Simulation summary

compound, system, functional, remark, segregation energy from its most stable site in bulk Cu (negative if bound) [eV]
gold diffusion along the CSL heterointerface of Cu(111) and N-terminated TaN(0001) in the WC structure, "4:3 surface unit cells, twist angle 30°, in-plane strain in TaN of -0.6% and -0.6%", RPBE, the same calculation in r2SCAN missed its lab check; an idealized interface, -0.06
S diffusion along the coincident-site Cu(111)/Si3N4(0001) heterointerface (β-Si3N4), "9:1 surface unit cells, twist angle 0°, in-plane strain in Si3N4 of -0.3% and -0.3%", GGA-PBEsol, the same calculation in r2SCAN missed its lab check; an idealized interface, -0.78
H diffusion along the coincidence interface of Cu(111) with N-terminated wurtzite AlN(000-1), "13:9 surface unit cells, twist angle 13.9°, in-plane strain in AlN of -2.2% and -2.2%", GGA-PBEsol, the same calculation in r2SCAN missed its lab check; an idealized interface; some host atoms leave their sites in the lowest form; the cell's two interfaces act on each other across the thin layer, -0.94
H diffusion along the coincident-site Cu(111)/SiO2(0001) heterointerface (O-terminated α-quartz SiO2), "4:1 surface unit cells, twist angle 0°, in-plane strain in SiO2 of 2.8% and 2.8%", GGA-PBEsol, the same calculation in r2SCAN missed its lab check; an idealized interface, -1.17
S diffusion along the coincidence interface of Cu(111) with two sheets of graphene, "near-coincidence match of 12:13 surface cells, in-plane rotation 16.1°, misfit accommodated by straining graphene -1.5% and -1.5%", RPBE+D4, the same calculation in r2SCAN missed its lab check; an idealized interface, -1.45
Co diffusion along the Σ5 (001) twist GB in fcc Cu, -, r²SCAN, this method missed its lab check, -0.06